ordered Cd0.5Zn0.5Cl2, 2D sheet, both in-plane lattice constants changed by +2% by PBE -> E_vac − E_VBM 7.98 eV
ordered W0.5Mo0.5Se2, 2D sheet by HSE06 -> E_vac − E_VBM 5.60 eV
germanium selenide (GeSe), 2D sheet by PBEsol -> E_vac − E_VBM 4.27 eV
ordered InSe0.5S0.5, 2D sheet by WC (remark: doubtful) -> E_vac − E_VBM 6.30 eV
ordered Sn0.5Ge0.5Se, 2D sheet by revTPSS (remark: doubtful) -> E_vac − E_VBM 4.53 eV
CrCl3, sheet, on the lattice of CrBr3 by PW91 -> E_vac − E_VBM 6.96 eV
PtS2Se2Zr, 2D sheet, +4.5% uniaxial strain along the shortest lattice vector by MS2 (remark: doubtful) -> E_vac − E_VBM 6.08 eV
GeMgO4Sn2, 2D sheet by r2SCAN+rVV10 (remark: doubtful) -> E_vac − E_VBM 4.82 eV
VS2, sheet, -0.75% uniaxial strain along a shortest lattice vector by PBE -> E_vac − E_VBM 5.86 eV
PbO, sheet by PBE -> E_vac − E_VBM 4.59 eV
Bi2SeTe2, 2D sheet, both in-plane lattice constants changed by +2% by PBE -> E_vac − E_VBM 5.57 eV
diphosphorus triselenide (P2Se3), 2D sheet, uniaxially strained in-plane by +2%, normal to a shortest lattice vector by r2SCAN -> E_vac − E_VBM 5.60 eV
ZrSeTe, sheet, +1% biaxial strain in its plane by MS2 -> E_vac − E_VBM 4.92 eV
tungsten diselenide (WSe2), 2D sheet, keeping the WS2 lattice by LDA -> E_vac − E_VBM 5.23 eV
ordered In0.5Ga0.5Te, 2D sheet by LDA (remark: doubtful) -> E_vac − E_VBM 5.48 eV
arsenic triselenide (As2Se3), 2D sheet, keeping the Sb2Se3 lattice by RPBE -> E_vac − E_VBM 5.39 eV
bismuth telluride (Bi2Te3), 2D sheet by r2SCAN -> E_vac − E_VBM 5.66 eV
TlGaSSe, sheet by PBE+D4 (remark: doubtful) -> E_vac − E_VBM 5.01 eV
AsBiSTe2, 2D sheet by PBE (remark: doubtful) -> E_vac − E_VBM 5.18 eV
ordered Hf0.5Zr0.5Se3, 2D sheet, both in-plane lattice constants changed by +2% by r2SCAN (remark: doubtful) -> E_vac − E_VBM 5.65 eV
ordered AlSe0.5S0.5, 2D sheet by r2SCAN -> E_vac − E_VBM 6.19 eV
ordered Ge0.5Sn0.5I2, 2D sheet, both in-plane lattice constants changed by +0.75% by PBE -> E_vac − E_VBM 5.87 eV
ordered MoSe0.5S1.5, 2D sheet, +2.4% uniaxial strain along the shortest lattice vector by PBE (remark: doubtful) -> E_vac − E_VBM 5.52 eV
ZrSe2, sheet by rSCAN -> E_vac − E_VBM 5.83 eV
InTe, sheet, +2% biaxial strain in its plane by LDA -> E_vac − E_VBM 5.53 eV
molybdenum ditelluride (MoTe2), 2D sheet, uniaxially strained in-plane by +1.5%, normal to a shortest lattice vector by LDA -> E_vac − E_VBM 5.15 eV
BiI6Sb, 2D sheet, +1% uniaxial strain along the shortest lattice vector by PBE -> E_vac − E_VBM 6.36 eV
Bi3Cl3Pt4Tl2, 2D sheet by vdW-DF-cx (remark: doubtful) -> E_vac − E_VBM 5.20 eV
PbTiBr6, sheet, +3.2% uniaxial strain along a shortest lattice vector, other dimensions held by LDA -> E_vac − E_VBM 6.86 eV
BiSb5Te9, 2D sheet, +0.5% uniaxial strain along the shortest lattice vector by PBE -> E_vac − E_VBM 5.08 eV
ScSbSeTe2, sheet by WC (remark: doubtful) -> E_vac − E_VBM 5.69 eV
In8SSe5Te2, 2D sheet, uniaxially strained in-plane by -3%, normal to a shortest lattice vector by HSE06@PBE -> E_vac − E_VBM 6.28 eV